DFT results

Q: What does PET-OMat-S (machine-learned potential) give for wurtzite boron nitride (10-10) (thickness t = 6.6 Å)?
A: The E_surf is -0.6 J/m2.

Task: estimate the LDA result for the (110) surface of zinc-blende InSb [F-43m] (9.1 Å film).
Answer: E_surf 0.5 J/m2

Task: estimate the PET-OMAD-S (machine-learned potential) result for orthorhombic rhodium ditelluride (100) [No. 58] (thickness t = 8.1 Å).
Answer: E_surf 1.0 J/m2

Task: estimate the EAM (force field) result for the (110) surface of Fe2CoAl [P4/mmm] (5.7 Å film).
Answer: E_surf 1.6 J/m2

Q: What does PBE give for cubic HgAg3 (111) [No. 221] (thickness t = 7.1 Å) (remark: doubtful: it includes the strain energy of another functional's geometry)?
A: The E_surf is 0.4 J/m2.

Q: What does r2SCAN give for chalcopyrite CuTlSe2 (110) (thickness t = 6.2 Å) (remark: doubtful: it includes the strain energy of another functional's geometry)?
A: The E_surf is 0.4 J/m2.

Q: What does PBEsol give for orthorhombic W2MoSi6 (001) [No. 21] (thickness t = 13.2 Å)?
A: The E_surf is 2.3 J/m2.

Q: What does PET-OMat-S (machine-learned potential) give for t-tellurium (0001) (thickness t = 11.9 Å)?
A: The E_surf is 0.3 J/m2.

Task: estimate the PBE result for tetragonal MnFeNi2 (100) [No. 119] (thickness t = 5.3 Å).
Answer: E_surf 2.1 J/m2

Q: What does PBE give for the (111) surface of Ag [Fm-3m] (7.2 Å film)?
A: The E_surf is 0.8 J/m2.
Experimentally, Ag (Fm-3m) has a mean surface energy of 1.14 J/m² (crystal-vapor).

Task: estimate the PBEsol result for orthorhombic ordered W0.5Mo0.5Ge0.5Si1.5 (010) [No. 38] (thickness t = 9.1 Å).
Answer: E_surf 2.3 J/m2

Task: estimate the PBE result for the (010) surface of monoclinic Li2ZrO3 [C2/c] (4.5 Å film).
Answer: E_surf 2.5 J/m2

Task: estimate the PBEsol result for trigonal TaSi2C3 (11-20) [No. 156] (thickness t = 4.7 Å).
Answer: E_surf 2.4 J/m2

Q: What does PET-MAD-S 1.6 (machine-learned potential) give for the (11-20) surface of Cd2SeTe [P3m1] (6.8 Å film)?
A: The E_surf is 0.3 J/m2.

Q: What does r2SCAN give for orthorhombic zirconium oxide (100) [No. 29] (thickness t = 5.3 Å) (remark: doubtful: it includes the strain energy of another functional's geometry)?
A: The E_surf is 1.3 J/m2.
Measurements on ZrO2 (amorphous) find a mean surface energy of 0.7 J/m² (surface enthalpy, derived from calorimetric data).

Q: What does LDA give for cubic LuIn3 (111) [No. 221] (thickness t = 10.3 Å)?
A: The E_surf is 0.9 J/m2.

Q: What does rigid-ion Morse (force field) give for the (110) surface of rock-salt ZnO [Fm-3m] (7.5 Å film)?
A: The E_surf is 1.9 J/m2.

Task: estimate the PBE result for the (100) surface of ScTaO4 [Cmmm] (10.0 Å film) (remark: doubtful: it includes the strain energy of another functional's geometry).
Answer: E_surf 2.1 J/m2

Q: What does revPBE+D3(BJ) give for hexagonal Mg3Au (0001) [No. 194] (thickness t = 8.5 Å) (remark: doubtful: it includes the strain energy of another functional's geometry)?
A: The E_surf is 1.4 J/m2.

Q: What does revPBE give for tetragonal rutile tin(IV) oxide (100) (thickness t = 7.2 Å) (remark: doubtful: it includes the strain energy of another functional's geometry)?
A: The E_surf is 0.9 J/m2.

Task: estimate the PBEsol result for zincblende indium mononitride (110) (thickness t = 5.3 Å).
Answer: E_surf 1.5 J/m2

Q: What does SevenNet-0 (machine-learned potential) give for trigonal ordered W0.5Mo0.5N (11-20) [No. 156] (thickness t = 5.8 Å)?
A: The E_surf is 1.1 J/m2.

Task: estimate the EAM (force field) result for the (0001) surface of dhcp Co [P63/mmc] (6.1 Å film).
Answer: E_surf 2.4 J/m2
As measured, Co (Fm-3m) has a mean surface energy of 1.95 J/m² (solid-vapour, near melting point).

Task: estimate the PBE result for the (010) surface of InGaAlAs3 [Imm2] (8.2 Å film) (remark: doubtful: it includes the strain energy of another functional's geometry).
Answer: E_surf 0.6 J/m2

Task: estimate the PBEsol result for orthorhombic lanthanum ditelluride (100) [No. 28] (thickness t = 15.8 Å).
Answer: E_surf 0.7 J/m2

Task: estimate the SevenNet-0 (machine-learned potential) result for rhombohedral HfTaCN (11-20) [No. 160] (thickness t = 6.3 Å).
Answer: E_surf 2.2 J/m2

Q: What does LDA give for rhombohedral Li3Ga2 (0001) [No. 166] (thickness t = 13.8 Å) (remark: doubtful: it includes the strain energy of another functional's geometry)?
A: The E_surf is 2.1 J/m2.

Task: estimate the LDA result for the (11-20) surface of TaMoC2 [P-6m2] (4.4 Å film).
Answer: E_surf 3.5 J/m2

Task: estimate the PET-MAD-S 1.6 (machine-learned potential) result for ZrGa2-type TiAl2 (100) (thickness t = 5.9 Å).
Answer: E_surf 1.9 J/m2

Task: estimate the PBE result for orthorhombic In2AlNAs2 (100) [No. 44] (thickness t = 5.8 Å).
Answer: E_surf 0.5 J/m2

Q: What does PET-OMat-S (machine-learned potential) give for monoclinic Ni3Sn2Sb2 (001) [No. 12] (thickness t = 5.2 Å)?
A: The E_surf is 0.4 J/m2.

Q: What does PBEsol give for orthorhombic ordered TiGe0.5Si1.5 (110) [No. 20] (thickness t = 17.9 Å)?
A: The E_surf is 1.9 J/m2.